Computed values

Task: estimate the r2SCAN result for WC (tungsten carbide) (space group P6_3mc) (-2% isotropic strain within the (0001) plane).
Answer: lattice constant a 3.096 Å, lattice constant c 12.01 Å, density 13.05 g/cm³, mean distance to the nearest neighbour 1.998 Å, shortest distance from C to its first shell of neighbours 1.996 Å and longest distance from C to its first shell of neighbours 2.054 Å
In the lab, unstrained WC (hexagonal, P-6m2) shows a density of 15630 kg/m³.

Q: What does PBEsol give for TiZr2NbSi4 (space group Pmmm) (+2.4% biaxial strain in the (001) plane)?
A: The lattice constant a is 3.808 Å, the lattice constant b is 4.679 Å, the lattice constant c is 7.421 Å, the density is 5.470 g/cm³, the mean distance to the nearest neighbour is 2.627 Å and the shortest distance from Si to its first shell of neighbours is 2.579 Å.

Q: What does PBE give for Mg4TeSe3 (space group R3m) (-2% biaxial strain in the (0001) plane)?
A: The lattice constant a is 4.240 Å, the lattice constant c is 43.13 Å, the density is 3.426 g/cm³, the mean distance to the nearest neighbour is 2.609 Å, the shortest distance from Se to its first shell of neighbours is 2.590 Å and the longest distance from Se to its first shell of neighbours is 2.598 Å.

Q: What does PBE give for hexagonal copper(II) sulfide (ε_[0001] = +3.6%, uniaxial)?
A: The lattice constant a is 3.794 Å, the lattice constant c is 17.09 Å, the density is 4.471 g/cm³, the mean distance to the nearest neighbour is 2.214 Å, the shortest distance from S to its first shell of neighbours is 2.132 Å and the longest distance from S to its first shell of neighbours is 2.438 Å.
In the lab, unstrained CuS (covellite, P63/mmc) shows a = 3.792, c = 16.34 Å (298 K, X-ray diffraction) and a density of 4.68 g/cm³ (specific gravity).

Q: What does PBE give for Zn3SSeTe (space group P3m1)?
A: The lattice constant a is 4.097 Å, the lattice constant c is 10.04 Å, the density is 4.947 g/cm³ and the mean distance to the nearest neighbour is 2.456 Å.

Q: What does PBE give for Hf2TiMoSi2 (space group P21/m) (-1.2% biaxial strain in the (010) plane)?
A: The lattice constant a is 6.852 Å, the lattice constant b is 3.615 Å, the lattice constant c is 8.145 Å, the density is 9.167 g/cm³, the mean distance to the nearest neighbour is 2.612 Å and the shortest distance from Hf to its first shell of neighbours is 2.720 Å.

Task: estimate the PBE result for GaAlNP (space group P-6m2).
Answer: lattice constant a 3.845 Å, lattice constant c 4.967 Å, density 3.700 g/cm³ and mean distance to the nearest neighbour 2.220 Å

Q: What does PBE give for MnFePtCo9 (space group P3m1) (-2% biaxial strain in the (0001) plane)?
A: The lattice constant a is 4.980 Å, the lattice constant c is 6.300 Å, the density is 10.26 g/cm³, the mean distance to the nearest neighbour is 2.477 Å, the shortest distance from Pt to its first shell of neighbours is 2.490 Å and the longest distance from Pt to its first shell of neighbours is 2.572 Å.

Q: What does PBE+D3(BJ) give for TaNb3S4Se4 (space group P3m1)?
A: The lattice constant a is 3.365 Å, the lattice constant c is 24.46 Å, the density is 6.258 g/cm³ and the mean distance to the nearest neighbour is 2.519 Å.

Task: estimate the PBEsol result for As3Se2S (space group P-3m1) (P = 20 GPa).
Answer: lattice constant a 3.939 Å, lattice constant c 7.273 Å, density 7.050 g/cm³, mean distance to the nearest neighbour 2.563 Å, shortest distance from S to its first shell of neighbours 2.526 Å and longest distance from S to its first shell of neighbours 2.526 Å

Q: What does PBE give for Li2BiPO6 (space group P4/m) (at 6 GPa)?
A: The lattice constant a is 5.106 Å, the lattice constant c is 3.982 Å, the density is 5.596 g/cm³, the mean distance to the nearest neighbour is 1.891 Å and the mean distance from the P site to its 6 nearest neighbours is 1.767 Å.

Q: What does PBE+D3(BJ) give for Mo3WS8 (space group Imm2)?
A: The lattice constant a is 3.150 Å, the lattice constant b is 24.16 Å, the lattice constant c is 5.456 Å, the density is 5.823 g/cm³ and the mean distance to the nearest neighbour is 2.400 Å.

Q: What does PBEsol give for Hf2TiO6 (space group Immm) (P = 2 GPa)?
A: The lattice constant a is 3.517 Å, the lattice constant b is 4.950 Å, the lattice constant c is 10.44 Å, the density is 9.148 g/cm³, the mean distance to the nearest neighbour is 2.108 Å and the shortest distance from Ti to its first shell of neighbours is 2.086 Å.

Q: What does r2SCAN give for PtCuAl4 (space group Cmmm) (P = 6 GPa)?
A: The lattice constant a is 5.652 Å, the lattice constant b is 8.241 Å, the lattice constant c is 4.116 Å, the density is 6.350 g/cm³, the mean distance to the nearest neighbour is 2.483 Å and the shortest distance from Pt to its first shell of neighbours is 2.498 Å.

Task: estimate the PBE+U result for Co2SO4F2 (space group C2/c).
Answer: lattice constant a 13.16 Å, lattice constant b 4.662 Å, lattice constant c 8.043 Å and β of the conventional cell 126.7 °

Q: What does PBEsol give for Sr2TiSnO6 (space group I4/m) (P = 2.5 GPa)?
A: The lattice constant a is 5.546 Å, the lattice constant c is 7.990 Å, the density is 5.916 g/cm³, the mean distance to the nearest neighbour is 2.079 Å and the mean distance from the Ti site to its 6 nearest neighbours is 1.945 Å.